Calculated properties

1. orthorhombic PtZrGe in Pnma, #62, electrons: r²SCAN+SOC (remark: The undoped crystal's own electrons and holes change the coefficient by 10 μV/K or more up to 10²⁰ per cm³ at 300 K, up to 10²⁰ at 600 K and up to 10²¹ at 900 K, and the second set's often at heavier doping and lower temperature too. Those values hang on the overlap, and on giving electrons and holes the same relaxation time. HSE06 gives these bands no gap) Seebeck coefficient at 900 K (doping 1e+18 per cm³) -22 μV/K, Seebeck coefficient at 900 K (doping 1e+19 per cm³) -23 μV/K, Seebeck coefficient at 900 K (doping 1e+20 per cm³) -32 μV/K, Seebeck coefficient at 900 K (doping 1e+21 per cm³) -74 μV/K
2. Sr5OS4 in I4: r²SCAN powder d 0.71 pm/V, largest d with pump and harmonic polarised alike 1.73 pm/V, Miller ratio 0.022 pm/V